Simulation summary

| compound | symmetry | system | theory | remark | result | measured |
|---|---|---|---|---|---|---|
| MgLa2Si2 | P4/mbm, #127 | neutral Mg vacancy defect (VMg), 30-atom supercell | HSE06 | - | density of states within about 0.4 eV of the Fermi level 0.367 states/eV per atom | - |
| Ta5Te2 | - | Nb-on-Ta substitution (NbTa) (next to 13 Ta and 1 Te) in a sheet, 1/20 substitution | PBEsol | - | density of states within about 0.4 eV of the Fermi level 0.716 states/eV per atom | - |
| Zr6IrSb2 | P-62m, #189 | - | PBEsol | - | density of states within about 0.4 eV of the Fermi level 0.803 states/eV per atom | - |
| Co7Ge | Pmm2, #25 | neutral Ge vacancy defect (VGe), 32-atom supercell | r2SCAN+rVV10 | - | density of states within about 0.4 eV of the Fermi level 0.826 states/eV per atom; spin polarisation near the Fermi level -65.13 %; net spin moment of the cell 49.16 μB; largest spin moment on one atom 1.948 μB | - |
| SnSi4Ge5 | R3m, #160 | Al-on-Si substitution (AlSi) (site 1 of 4), 1/16 substitution | HSE06 | - | density of states within about 0.4 eV of the Fermi level 0.074 states/eV per atom | - |
| Mn3Si (trimanganese silicide) | Fm-3m, #225 | - | PBEsol | doubtful | density of states within about 0.4 eV of the Fermi level 0.963 states/eV per atom; spin polarisation near the Fermi level 65.54 %; largest spin moment on one atom 2.242 μB | ordered moment 0.19 μB (DO3, for Mn, A,C site) |
| CoPt4 | I4/mmm, #139 | Fe-on-Co substitution (FeCo), 1/5 substitution | r²SCAN | - | density of states within about 0.4 eV of the Fermi level 1.020 states/eV per atom; spin polarisation near the Fermi level -18.52 %; net spin moment of the cell 16.96 μB; largest spin moment on one atom 3.433 μB | - |
| FeNi6Ge | P4/mmm | neutral Ni vacancy (next to 4 Fe and 8 Ni), 32-atom cell | BEEF-vdW | - | density of states within about 0.4 eV of the Fermi level 0.826 states/eV per atom; spin polarisation near the Fermi level -35.41 %; net spin moment of the cell 20.72 μB; largest spin moment on one atom 2.944 μB | - |
| La5Ru2Sn | Fmmm | Y substituting for La (4-fold site), 1 in 20 | PBEsol | - | density of states within about 0.4 eV of the Fermi level 0.896 states/eV per atom | - |
| Hf2Ta3VC6 | C2/m, #12 | - | LDA | - | density of states within about 0.4 eV of the Fermi level 0.327 states/eV per atom | - |
| NiAs-type aluminum arsenide | - | - | r²SCAN | doubtful | density of states within about 0.4 eV of the Fermi level 0.207 states/eV per atom | - |
| Mg3Pd2AuGa3 | P-62m, #189 | neutral Mg-on-Pd antisite (MgPd), 27-atom supercell | HSE06 | doubtful | density of states within about 0.4 eV of the Fermi level 0.244 states/eV per atom | - |